First-principles data

r2SCAN predicts that Ca3Pd2Pt7 intermetallic in R-3m has an interband ε2 at 0.5 eV of 70, an interband ε2 at 0.75 eV of 49, an interband ε2 at 1 eV of 55, an interband ε2 at 1.25 eV of 36, an interband ε2 at 1.5 eV of 36 and an interband ε2 at 2 eV of 22. r2SCAN predicts that ZrTiB4 in P6/mmm has an interband ε2 at 3 eV of 13 and an interband ε2 at 5 eV of 9.7. r2SCAN predicts that TaCoRuIr in Pmmm has an interband ε2 at 3 eV of 32 and an interband ε2 at 5 eV of 12. r2SCAN gives zirconium nitride (Zr6N) in P-31m an interband ε2 at 0.5 eV of 59, an interband ε2 at 0.75 eV of 54, an interband ε2 at 1 eV of 41, an interband ε2 at 1.25 eV of 34, an interband ε2 at 1.5 eV of 32 and an interband ε2 at 2 eV of 24. r2SCAN gives ScW5Mo6 intermetallic in Immm an interband ε2 at 3 eV of 22 and an interband ε2 at 5 eV of 20. r2SCAN predicts that strontium palladium phosphide (Sr3Pd20P6) in Fm-3m has an interband ε2 at 0.5 eV of 86, an interband ε2 at 0.75 eV of 47, an interband ε2 at 1 eV of 34, an interband ε2 at 1.25 eV of 21, an interband ε2 at 1.5 eV of 20 and an interband ε2 at 2 eV of 14. r2SCAN predicts that scandium ruthenium tin silicide (Sc3Ru3Sn2Si) in P-62m has an interband ε2 at 0.5 eV of 3.4, an interband ε2 at 0.75 eV of 8.7, an interband ε2 at 1 eV of 24, an interband ε2 at 1.25 eV of 24, an interband ε2 at 1.5 eV of 27 and an interband ε2 at 2 eV of 17. r2SCAN gives Ti2Pd3Au2 in C2/m an interband ε2 at 0.5 eV of 45, an interband ε2 at 0.75 eV of 41, an interband ε2 at 1 eV of 35, an interband ε2 at 1.25 eV of 30, an interband ε2 at 1.5 eV of 26 and an interband ε2 at 2 eV of 24. r2SCAN gives PtAu5 in Cmmm an interband ε2 at 0.5 eV of 20, an interband ε2 at 0.75 eV of 9.5, an interband ε2 at 1 eV of 12, an interband ε2 at 1.25 eV of 14, an interband ε2 at 1.5 eV of 13 and an interband ε2 at 2 eV of 13. r2SCAN gives titanium (Ti) in Ibam an interband ε2 at 0.5 eV of 64, an interband ε2 at 0.75 eV of 41, an interband ε2 at 1 eV of 36, an interband ε2 at 1.25 eV of 33, an interband ε2 at 1.5 eV of 37 and an interband ε2 at 2 eV of 32. r2SCAN predicts that Y2CSb in P63/mmc has an interband ε2 at 0.5 eV of 17, an interband ε2 at 0.75 eV of 15, an interband ε2 at 1 eV of 9.3, an interband ε2 at 1.25 eV of 14, an interband ε2 at 1.5 eV of 15 and an interband ε2 at 2 eV of 12. r2SCAN gives Au7Zn intermetallic in Fm-3m an interband ε2 at 3 eV of 9.0 and an interband ε2 at 5 eV of 4.5.